Calculated properties

formula  system  theory  remark  ZPE(product) − ZPE(separated reactants) [eV]
adsorbate-free Si(001)-(2×1)  reaction Ga(C2H5)3(g) → Ga(C2H5)2* + C2H5* (dissociative adsorption; the two halves go to facing atoms of two dimer rows) at whichever two nearby dimer atoms give the lowest path (bare Si and bare Si), lateral cell area of 2.36 nm²  r2SCAN+rVV10  a state with two lone dangling bonds may have a lower, spin-polarized form  0.03